Simulation summary

Formula	System	Method	Nearest surface Rh distance from adsorbate O [Å]	C–H bond length in the adsorbate [Å]	C–O bond length in the adsorbate [Å]
CH3O adsorbed on Rh(111) precovered with 6.0 Cl per nm²	1.01 nm² cell	rev-vdW-DF2	2.06	1.10	1.43